First-principles data

Task: estimate the vdW-DF-cx result for CoGeRuSi (No. 31) (remark: doubtful: it includes the strain energy of another functional's geometry).
Answer: ΔE$_f$ -0.32 eV atom⁻¹

Task: estimate the rev-vdW-DF2 result for TlI-type stannous sulfide (+0.8% uniaxial strain along [001]).
Answer: length of lattice vector a 4.071 Å, unit cell dimension b 11.51 Å, lattice parameter c 4.134 Å, ρ$_{calc}$ 5.172 g/cm³, mean nearest-neighbour (NN) spacing 2.603 Å and minimum first-shell coordination distance d$_{min}$ of S 2.603 Å
Measurements on unstrained SnS (herzenbergite, GeS type, Pnma) find a density of 5.197 g/cm³ (298 K, X-ray diffraction).

Q: What does optB88-vdW give for Al$_2$As$_3$Ga (No. 156)?
A: The volume is 24.0 Å³/atom.

Task: estimate the MACE-MPA-0 (machine-learned potential) result for PbAl2SnO6 (R32).
Answer: ΔE$_f$ -2.11 eV atom⁻¹